First-principles data

- Al2O3-covered 4H-SiC(0001), Al atom (bonded to 5 O at 1.81 to 1.94 Å; 5.9 Å into the amorphous Al2O3 from the interface at the C face (000-1) of 4H-SiC) in a stack: PBEsol ΔSCF on HSE06 geometries (remark: atoms' shifts narrowly missed their lab check; one small model of the interface; the frozen core made Al's shifts 12% off in test molecules) Al 2p XPS peak shift towards higher binding energy from the average position inside the amorphous Al2O3 -0.01 eV, Al 2p binding-energy shift in the initial-state approximation, referenced to the mean line inside the amorphous Al2O3 layer -0.04 eV, final-state (relaxation) component of the Al 2p chemical shift referenced to the mean peak position inside the amorphous Al2O3 0.03 eV
- gas-phase dissociative electron attachment e⁻ + GeCl2(OMe) → GeCl2 + OCH3⁻: B2GP-PLYP-D3(BJ)//ωB97X-D3(BJ) (remark: not checked against measurements) reaction threshold energy from thermochemistry at 0 K 0.25 eV